We ran MS-PBEl on a film, in (001) orientation, of Ta3Mo4 (around 11 Å thick, {100} surface in the parent cubic setting, substitutional W on the outermost Mo sites) and found that its work function is 4.11 eV. When a (1 1 0)-oriented surface of monoclinic PtPd8As2 in C2/m, #12 (3.8 Å thick layer) is calculated with PBEsol, the D(E) averaged from about 0.2 eV below to about 0.2 eV above E_F is 0.800 states/eV per atom.